Calculated properties

BeHg2S3 in Imm2 by r²SCAN -> calculated minimum direct band gap 0.896 eV
MgHgO2 (magnesium mercury oxide) in R-3m, rhombohedral, uniaxially strained by +1% along [1-100] by DD-RSH-CAM -> calculated minimum direct band gap 4.669 eV